Computed values

At the PBEsol ΔSCF on r2SCAN+rVV10 geometries level, a surface Co atom (bonded to 9 Co, and to O of the adsorbate; 0.1 Å above the adsorbate-free surface's top heavy atom; one of 2 alike) beside intact adsorbed acetone on bare Co(0001) (coverage 1.19 per nm²) (remark: its calibration, in a metal, may not carry over; about the mean of a spin-split line) shows a Co 2p3/2 binding energy (referenced to the Fermi level, calibrated to one measured line) of 778.20 eV.